one-shot HSE06 on r²SCAN+rVV10 orbitals and geometries run on a free-standing (111) film of 5 cation layers cut from monoclinic (P21/c) ZrO2, with 3 HCl taken up on each face per 49 Å² cell (remark: this method missed its lab check; sensitive to the arrangement of H; the k-mesh can miss a band edge) finished: depth of the bulk valence band maximum below the average of the two surface vacuum levels = 9.07 eV
one-shot HSE06 on r²SCAN+rVV10 orbitals and geometries run on unsupported (101) nanosheet comprising 8 cationic layers of orthorhombic Pca21-HfO₂, polar axis along c, 2 H₂O adsorbed on each surface and 1 H⁺ transferred from the positive to the negative surface per 36 Å² cell (remark: not checked against measurements; sensitive to the arrangement of H; the k-mesh can miss a band edge) finished: ionization potential of the positively poled surface = 7.53 eV, ionization energy (IE) at the face with negative polarization charge = 6.06 eV, electron affinity χ of the positively poled surface = 2.21 eV, E_vac − E_CBM at the negative polar face = 0.74 eV, theoretical E_gap (counting any surface states) = 5.32 eV
one-shot HSE06 on r²SCAN+rVV10 orbitals and geometries run on unsupported (001) nanosheet comprising 6 cationic layers of orthorhombic Pca21-Hf₀.₅Zr₀.₅O₂, polar along c, alternating Hf/Zr cation planes, 26 Å² surface cell with 2 O per face exchanged for 2 F each, faces named after the polarization direction as cut (remark: not checked against measurements; the film left that phase as it relaxed, and what it became depends on the search; the k-mesh can miss a band edge) finished: ionization potential of the positively poled surface = 8.54 eV, ionization energy (IE) at the face with negative polarization charge = 8.54 eV, electron affinity χ of the positively poled surface = 2.89 eV, E_vac − E_CBM at the negative polar face = 2.89 eV, theoretical E_gap (counting any surface states) = 5.64 eV
one-shot HSE06 on r²SCAN+rVV10 orbitals and geometries run on suspended 4-cation-layer-thick TiO₂ membrane cut parallel to the (101) plane of anatase (I41/amd), 2×1 supercell, 4 HF adsorbed on each surface per 39 Å² cell (remark: this method missed its lab check; some molecules are loosely bound and turn easily; sensitive to the arrangement of H; the k-mesh can miss a band edge) finished: bulk-referenced ionization potential on the side with the higher vacuum level = 9.50 eV, ionisation potential from the bulk valence band maximum at the lower-vacuum-level face = 9.04 eV
r²SCAN+rVV10 run on free-standing rock-salt (Fm-3m) MgO(110) slab with 10 cation layers, clean film held at +2% biaxial lattice strain (remark: the same calculation in HSE06 missed its lab check; the k-mesh can miss a band edge) finished: depth of the bulk valence band maximum below the average of the two surface vacuum levels = 5.73 eV
r²SCAN+rVV10 run on a free-standing (100) film of 4 cation layers cut from α-PbO2-type (Pbcn) SnO2, indexed on a 4.7 × 5.7 × 5.2 Å cell, bare (remark: not checked against measurements; the k-mesh can miss a band edge) finished: ionization energy averaged over both surfaces = 8.29 eV, average electron affinity (EA) of the top and bottom surfaces = 6.54 eV, theoretical E_gap (counting any surface states) = 1.75 eV
one-shot HSE06 on r²SCAN+rVV10 orbitals and geometries run on free-standing (100) film of 4 cation layers cut from body-centred tetragonal (P42/mnm) AlN, 5.3 x 5.3 x 3.1 Å reference cell for hkl, uncovered surfaces (remark: not checked against measurements; the k-mesh can miss a band edge) finished: ionization energy averaged over both surfaces = 6.37 eV, average electron affinity (EA) of the top and bottom surfaces = 2.03 eV, theoretical E_gap (counting any surface states) = 4.34 eV
r²SCAN+rVV10 run on β-Ga₂O₃ film (C2/m phase, (100) orientation, free-standing, 6 cation layers), +2% biaxially strained bare slab, indexed to a 12.2 × 3.0 × 5.8 Å cell (remark: the same calculation in HSE06 missed its lab check; the k-mesh can miss a band edge) finished: depth of the bulk valence band maximum below the average of the two surface vacuum levels = 7.25 eV